Simulation summary

1. Cu2TeCl6 (R-3, #148): r²SCAN+D3(BJ) (remark: without LO-TO splitting) ω_max(Γ) 269 cm-1
2. CaBi2HfO6 (R3), at 6 GPa: PBEsol (remark: without LO-TO splitting) ω_max(Γ) 671 cm-1